Computed values

formula	space group	system	theory	remark	result
TaLi₃O₄	No. 13	(001) surface plane, top layer TaLi3O4, then TaLi3O4, from the bulk band edges	HSE	-	E_vac − E_VBM 7.78 eV
Na2Ta4O11	R-3c	interstitial H, in the growth that favours it most	r2SCAN with HSE06 band edges	-	ΔH_f (E_F = E_VBM + E_g/2) 0.28 eV
Cu₂Co₃Ho	No. 191	(101̄1) surface plane, top layer Cu, then Co	r²SCAN	-	WF 4.18 eV
Ir₃Y₅	No. 193	(101̄2) surface plane, top layer Ir, then Y	r²SCAN	-	mean in-plane tensile surface stress 1.0 N/m
In₂S₃	No. 141	substitutional Zr impurity at the In site (Zr_In), Wyckoff position 16h (0, 0.02, 0.67), at the chemical potential limit most favourable to the defect	r2SCAN with HSE06 band edges	further charges may be stable	E_form at the VBM (q = +1) -1.19 eV; E_form at the VBM (q = 0) 0.66 eV
AlAu₂Ba	No. 62	(101) surface plane, top layer Ba, then Au	r²SCAN	-	WF 2.73 eV
As₂SeS₂	No. 14	substitutional F impurity at the Se site (F_Se)	DD-RSH-CAM	-	(1+/0) CTL above the VBM 1.20 eV; donor ionization energy (1+/0) 0.76 eV; acceptor ionization energy (0/1−) 1.51 eV; (0/1−) CTL below the CBM 0.44 eV
Sr2Ge3O8	C2/m	interstitial Ge	r2SCAN with HSE06 band edges	-	N_unpaired (q = +4) 0.00; N_unpaired (q = +2) 0.00; N_unpaired (q = +1) 1; N_unpaired (q = 0) 0.00; N_unpaired (q = -2) 0.00
BeHg₄Se₅	No. 82	substitutional Li impurity at the Be site (Li_Be), at the defect's most favorable μ limit	r2SCAN+rVV10 with HSE06 band edges	-	ΔH_f (E_F = E_VBM + E_g/2) 0.53 eV
ZnPd₅P	No. 123	(101) surface plane, top layer Pd, then Pd and ZnP	r²SCAN	-	WF 4.56 eV
AlZn₃Sr₄	No. 25	(001) surface plane, top layer Sr, then Al and, on the other side, top layer Sr, then Zn, Zn, Sr and Sr	r²SCAN	-	avg. surface energy γ_s 0.40 J m⁻²; directionally averaged mean tensile surface stress f 0.6 N/m
Pr₃AsS₅Cl₂	No. 9	(010) surface plane, top layer a half-occupied layer of S, then 2 Cl, As, 3 Pr, a half-occupied layer of S and 3 S, from the bulk band edges	HSE	4f levels left out	electron affinity (EA) 3.11 eV